{"formula": "Ta3BiO9", "sg": "P21/m, monoclinic", "xc": "HSE", "volume [Å³/atom]": 13.0}
{"formula": "CuGeF6", "sg": "P-1", "xc": "HSE", "theoretical band gap [eV]": 4.76}
{"formula": "LaRbF4", "sg": "Pnma, orthorhombic", "xc": "r²SCAN", "bulk modulus [GPa]": 59}
{"formula": "ilmenite NbNaO3", "xc": "Boltzmann equation in r2SCAN+rVV10", "share of the lattice thermal conductivity that is tunnelling between modes at 300 K by the Boltzmann equation in r2SCAN [%]": 6.45, "ratio of the best direction's lattice thermal conductivity to the worst's at 300 K by the Boltzmann equation in r2SCAN": 2.04, "lattice thermal conductivity in its worst direction at 300 K by the Boltzmann equation in r2SCAN [W/(m K)]": 3.32, "mean width of the phonons, as a share of their frequency, at 300 K by the Boltzmann equation in r2SCAN [%]": 2.41, "mean lattice thermal conductivity at 300 K by the Boltzmann equation in r2SCAN [W/(m K)]": 5.62, "mean lattice thermal conductivity in r2SCAN with dispersion forces at 300 K in grains of 20 nm [W/(m K)]": 2.78}
{"formula": "Hg2SnSiP4", "sg": "I-4", "case": "temperature: 300", "xc": "HSE", "lattice thermal conductivity in its best direction at 300 K by the Boltzmann equation in HSE06 [W/(m K)]": 3.07, "mean lattice thermal conductivity with one isotope of each element at 300 K by the Boltzmann equation in HSE06 [W/(m K)]": 2.97, "share of the heat-carrying phonons' scattering that is by four-phonon collisions at 300 K by the Boltzmann equation in HSE06 [%]": 24.2, "free path beyond which half of the heat is carried at 300 K by the Boltzmann equation in HSE06 [nm]": 166.3, "lattice thermal conductivity along a at 300 K by the Boltzmann equation in HSE06 [W/(m K)]": 3.07, "lattice thermal conductivity along b at 300 K by the Boltzmann equation in HSE06 [W/(m K)]": 3.07}
{"formula": "LiYMo2O8", "sg": "I-4", "xc": "HSE", "net magnetic moment [μB/atom]": 0.00}
{"formula": "Bi3In3Zr10(11-22) slab", "sg": "P-62m, hexagonal", "xc": "r²SCAN", "surface energy [J/m2]": 1.42}
{"formula": "Mg2ZnS3", "sg": "Cmc21", "xc": "r2SCAN+rVV10", "mean linear thermal expansion at 300 K in the full quasi-harmonic approximation by r2SCAN [10⁻⁶/K]": 5.6, "share of the positive part of the expansion at 300 K that modes with a negative Grüneisen parameter cancel, by r2SCAN [%]": 28, "mismatch between 17 × 10⁻⁶/K and the mean linear thermal expansion at 300 K by r2SCAN with dispersion forces [10⁻⁶/K]": 11.56}